Crystal  Space group  Theory  Result
orthorhombic ordered Mg0.25Cd0.75TiBi  Amm2  PET-OMat-S (machine-learned potential)  compression modulus 59 GPa
rhombohedral Nb2CSe2  R-3m  rev-vdW-DF2  V/N 17.4 A^3/atom